Calculated properties

Compound	Symmetry	Functional	Remark	Result
MoWGe2Si2	Cm	PET-OMat-S (machine-learned potential)	-	lowest zone-centre optic mode frequency (negative when imaginary) 101.0 1/cm
Sc2MgSi2O8	P-3c1	DFT-PBE	doubtful	me* 0.60 m_e